Simulation summary

p(2×2) asymmetric-dimer reconstruction of clean Si(100), N atom (bonded to H, C and Si, and to Si of the surface) of intact adsorbed SiH2(NHtBu)2, adsorbate coverage of 0.42 per nm²
functional: r2SCAN+rVV10
remark: at best metastable, as a reacted form is lower
N-H bond distance: 1.03 Å
N-C bond distance: 1.55 Å
N-Si bond distance: 1.86 Å
distance from adsorbate N to the bonded surface Si atom: 1.96 Å
height h above the top non-H atom of the adsorbate-free slab: 1.5 Å

gaseous BH2(NMe2), name: (dimethylamino)borane
functional: binary-encounter-Bethe (BEB) theory on Hartree-Fock orbitals with an ωB97M-V threshold
remark: this method missed its lab check
maximum total ionisation cross section by electron impact: 10.0 Å²

hydroxylated hexagonal La2O3(0001), with 10.0 OH per nm², O atom (in C8H20N2OTa; bonded to H and Ta; accepting an H bond from O) of the adsorbed product of the step O-Ta(NtBu)(NEt2)2* + H2O → O-Ta(NtBu)(NEt2)(OH)* + HNEt2 (earlier: Ta(NtBu)(NEt2)3 binds at O-H and loses NEt2 as HNEt2), coverage 0.83 per nm²
functional: r2SCAN ΔSCF on r2SCAN+rVV10 geometries
remark: its lab check passed, but had no case like this; one of several forms of this termination; the surface is metastable, as it has a lower form; the product may have lower forms; a little less sure, as it converged slowly
O 1s core-level binding energy (CLBE, from the surface's pre-adsorption vacuum level, aligned to one measured peak): 535.36 eV

hydroxylated monoclinic ZrO2(001), with 7.5 bridging OH per nm², surface O atom (bonded to 2 Zr, and to Hf of the adsorbate; 0.7 Å below the adsorbate-free surface's top heavy atom; one of 2 alike) beside the adsorbed product of the step O-H* + Hf(NMe2)4 → O-Hf(NMe2)3* + HNMe2, coverage 0.93 per nm²
functional: r2SCAN+rVV10
remark: the product may have lower forms
minimum bond distance r_min(O–Zr): 2.05 Å
length of the longest oxygen–zirconium bond: 2.17 Å
interatomic distance of the O-Hf bond (substrate to adsorbate): 2.14 Å

SiH2I2* → SiHI2* + H* step on IrSi(011) with Si termination, axes b < a < c, and 5.1 F per nm² preadsorbed, in-plane cell area 1.57 nm²
functional: optB88-vdW//rev-vdW-DF2
remark: the same calculation in rev-vdW-DF2 missed its lab check on clean surfaces' barriers; any barrier to entering the layer is left out; the saddle is mainly another motion than the bond's breaking
TS energy vs. gas-phase reactant: -0.87 eV

V_N defect in the interface region of SiO2 on GaN(1-100), 4.4 Å into the GaN from interface 1, at a site bonded to 4 Ga, Fermi level at the VBM of GaN, against N2 molecules
functional: r²SCAN
remark: one site in one model; not checked against measurements
E^f (q = +3): 2.13 eV
E^f (q = +2): 2.00 eV
E^f (q = +1): 1.86 eV
E^f (q = 0): 4.14 eV
E^f (q = -1): 6.65 eV

shorted capacitor of wurtzite Al0.67Sc0.33N (0001) on Mo(110) and under Ti-ended TiN(111), 8 cation planes thick, ordered alloy with zigzag chains of the rarer cation, bcc Mo and rock-salt TiN strained to fit the film, abrupt single-domain model, polarized away from the top interface, at the interface that the polarization points away from
functional: r2SCAN+rVV10
remark: not checked against measurements; the top electrode is strained by up to 5.6%
vertical distance between the outermost film cations and the electrode's surface plane: 2.46 Å
corrugation of the electrode plane nearest the film: 0.10 Å
QTAIM charge per unit area on the closer half of the electrode: 5.88 e/nm²
mean N Bader charge (outermost N sites of the film): -2.18 e
maximum height of the film's N atoms above its outermost cation plane: 0.85 Å

short-circuited Ru(0001)/Hf0.5Zr0.5O2(111)/Ru(0001) capacitor with a polar Pca2_1 film, 6 cation planes thick, ordered alloy, hcp Ru strained to fit the film, abrupt single-domain model, polarization relative to cubic fluorite, Pt replacing the metal in the top electrode's first plane, P pointing toward the top interface
functional: LDA on r2SCAN+rVV10 geometries
remark: not checked against measurements
internal electric field along the film normal (positive along the polarization): 1.7 MV/cm

amorphous InGaZnO_x (In/Ga/Zn molar ratio 2/1/3), Zn atom (bonded to 4 O; 3.38 Å from the defect) at an O vacancy (charge 0; the missing O was bonded to 1 Ga and 3 Zn; nearest metals Ga at 1.6 Å, Zn at 1.7 Å, Zn at 1.9 Å, Zn at 2.4 Å and Zn at 3.4 Å)
functional: r²SCAN
remark: such values missed their lab check; a learned potential made the glass
nuclear quadrupole coupling constant C_Q of ⁶⁷Zn: 14.3 MHz
electric field gradient asymmetry parameter: 0.69

Ir(C5H7O2)(CO)2 adsorbed on iridium (100), acac: acetylacetonate
functional: detailed balance with unit sticking on optB88-vdW//rev-vdW-DF2
remark: the same calculation in rev-vdW-DF2 missed its lab check on binding energies
log10 k_des(200 °C) in s⁻¹: -16.8
log10 k_des(300 °C) in s⁻¹: -10.5
log10 k_des(400 °C) in s⁻¹: -6.2

gas-phase ion-pair formation e⁻ + Zr(OMe)4(OMe2) → Zr(OMe)4⁻ + Me2O⁺ + e⁻
functional: r2SCAN-D4//ωB97X-D3(BJ)
remark: not checked against measurements
thermochemical threshold Eth(0 K): 10.27 eV

gas-phase conversion of AlH(CH3O)(CH3) to AlH(CH3O)2 via protonolysis by CH3OH with release of CH4
functional: transition-state theory with Eckart tunneling on r2SCAN-D4//ωB97X-D3(BJ)
remark: the same calculation in ωB97M-V missed its lab check on rates; overstated, as the saddle lies below the reactants
log10 k at 100 °C (high-pressure limit, k in cm³ molecule⁻¹ s⁻¹): -10.4
log10 k at 200 °C (high-pressure limit, k in cm³ molecule⁻¹ s⁻¹): -11.3
log10 k at 300 °C (high-pressure limit, k in cm³ molecule⁻¹ s⁻¹): -11.8
log10 k at 400 °C (high-pressure limit, k in cm³ molecule⁻¹ s⁻¹): -12.1

reaction of the SiGe model cluster Ge(SiH3)2(OH)-SiH3 with OH⁻ and N(CH3)4⁺ in water that breaks the Ge–Si bond, 3 extra explicit H2O, [preassociated etchant] = 1 M, associative mechanism
functional: PBE0-D3(BJ)/SMD//B3LYP-D4
remark: this method missed its lab check; no saddle was found, so a constrained structure stands in for it
relative free energy of TS2 at 25 °C (Ge-Si cleavage, separated reactants taken as zero): 85.5 kJ mol⁻¹

(001)-oriented polar orthorhombic Hf0.5Zr0.5O2 (space group Pca2_1) between short-circuited vanadium-terminated VN(111) electrodes, 8 cation planes thick, ordered alloy, rock-salt VN strained to fit the film, abrupt single-domain model, polarization counted from cubic fluorite, polarized from bottom to top, with one O moved from the film's outermost layer into the electrode at the top interface, one per 79 Å², neutral cell, planes counted from the interface that the polarization points away from
functional: r2SCAN+rVV10
remark: not checked against measurements; an electrode reconstructed; the vacancy moved or changed its form; the defect may be spread over several sites
shift of the local bands in cation layer 1 caused by the defect, measured from the Fermi energy: 0.00 eV
shift of the local bands in cation layer 2 caused by the defect, measured from the Fermi energy: 0.00 eV
shift of the local bands in cation layer 3 caused by the defect, measured from the Fermi energy: 0.00 eV
shift of the local bands in cation layer 4 caused by the defect, measured from the Fermi energy: 0.01 eV
shift of the local bands in cation layer 5 caused by the defect, measured from the Fermi energy: 0.01 eV
shift of the local bands in cation layer 6 caused by the defect, measured from the Fermi energy: 0.01 eV

aqueous etch step in which OH⁻ breaks the Si-O bond of the Sn-silicate cluster Si(OH)3-OSn(OH)3, with 3 extra explicit water molecules and 1 M etchant, via an associative route
functional: ωB97M-V/C-PCM//B3LYP-D4
remark: this method missed its lab check; includes the metal's uptake of water; the metal may hold too few waters; forms with a further bridge, which can be much lower, were left out
G_rel of the reactant complex (RC) at 25 °C, with the infinitely separated reactants set to zero: -115.3 kJ mol⁻¹
Gibbs free energy of the first transition state (Si-O bond formation and H transfer) relative to the separated reactants at 25 °C: -42.9 kJ mol⁻¹
ΔG of the adduct intermediate with respect to the separate reactants at 25 °C: -67.7 kJ mol⁻¹
relative free energy of TS2 at 25 °C (Si-O cleavage, separated reactants taken as zero): -57.2 kJ mol⁻¹
ΔG of the product complex vs. separated reactants (25 °C): -105.1 kJ mol⁻¹

hydroxylated wurtzite ZnO(0001) with a bridging OH density of 5.6 × 10¹⁴ cm⁻², surface O atom (bonded to Zn, and to C of the adsorbate; accepting an H bond from O; 0.7 Å above the adsorbate-free surface's top heavy atom) beside reacted HCOOH (split into OH (on Zn) and CHO (on O and Zn)), adsorbate coverage of 0.92 per nm²
functional: HSE06 ΔSCF on r2SCAN+rVV10 geometries
remark: the slab has an unscreened polarization field; the slab's own field lowers the top's lines by roughly 0.2 eV against the substrate's; other products may be lower
O 1s core-level binding energy (CLBE, from the surface's pre-adsorption vacuum level, aligned to one measured peak): 535.63 eV
O 1s relative binding energy (substrate line set to zero): 2.52 eV

Mo(111) with subsurface interstitial N, most favorable subsurface site in the 2.15–4.3 Å depth range for the most weakly adsorbed atom at a coverage of 9.7 N atoms per nm² (5 per supercell), the rest left on the surface
functional: rev-vdW-DF2
remark: the layer reconstructs the surface, and other reconstructions may be lower
N vibrational frequency (lowest of three modes, frozen lattice): 414 cm⁻¹
intermediate frequency among the three frozen-host vibrational modes of the nitrogen atom: 528 cm⁻¹
ν_max(N) (highest of 3 modes, fixed host): 658 cm⁻¹

amorphous InGaZnO_x (In/Ga/Zn molar ratio 3/1/1), O atom (bonded to 1 In and 2 Zn at 1.88 to 2.09 Å), no defects, quench #6
functional: r2SCAN with semicore states
remark: such values missed their lab check; a learned potential made the glass
¹⁷O quadrupolar coupling constant C_Q: 4.58 MHz

4H-carborundum, H_i–Ti_Si center, 4H polytype, charge -1, on the Si site with 4 C at 1.88 to 1.89 Å, atom: Ti with 1 H at 1.74 Å and 4 C at 2.02 to 2.09 Å, part of the defect
functional: PBEsol ΔSCF on r2SCAN geometries
remark: such values missed their lab check, which had only other elements
Ti 2p core-level shift with respect to Ti_Si in the 0 charge state: -0.49 eV

zinc-blende GaP [F-43m], Si on Ga's site next to a vacancy of Ga, charge -1, spin 1/2, about C1 symmetry, nucleus: P with 4 Ga at 2.36 to 2.38 Å, 3.84 Å from the atom with the most spin, the lower in isotropic coupling's size of 2 such
functional: r2SCAN on HSE06 geometries
remark: the isotropic part lacks core polarization
isotropic ³¹P hyperfine coupling constant: 44.7 MHz
³¹P anisotropic hyperfine coupling constant b (A∥ = a + 2b): 16.9 MHz

AlN:Si with compensating cation vacancies, layered hexagonal with the layers fixed flat, cation-site fractions 6.25% Si and 2.08% vacant, +2% biaxial strain relative to the wurtzite phase's (0001) plane, one Al44Si3N48 SQS cell
functional: GGA-PBEsol
remark: not checked against measurements
energy above the wurtzite film: 237.5 meV per formula unit

pristine InP(110), band of the symmetric C-H stretch of CH3 bonded to Si (3 modes per cell) at the reacting site after the step SiMe3(NMe2) → SiMe3* + NMe2*, in-plane cell area of 1.5 nm²
functional: r2SCAN+rVV10
remark: the product may have lower forms
harmonic frequency ω of the band's lowest-frequency mode: 2976 cm⁻¹
highest harmonic frequency in the band: 3007 cm⁻¹

tantalum metal [Im-3m], randomly distributed Zn_Ta substitutional defects, c = 3.0/100 per lattice site
functional: GGA-PBEsol
d_min(Zn–Zn): 2.77 Å
minimum interatomic distance r_min for Zn-Ta pairs: 2.82 Å
d_min(Ta–Ta): 2.78 Å

c-indium sesquioxide, C_O, total spin moment of 1 μB in the +5 charge state and 0 μB in the +4 charge state, with a metastable structure in the +4 charge state
functional: DD-r2SCAN
remark: it has rearranged away from the named sites; one charge is never the lowest (negative U); the same atoms are lower as another defect; an unsure charge correction; the host also self-traps holes; from an extrapolated curve; such barriers missed their lab check, and real ones can be far lower
Marcus barrier for valence-band hole capture by the +4 charge state: 0.59 eV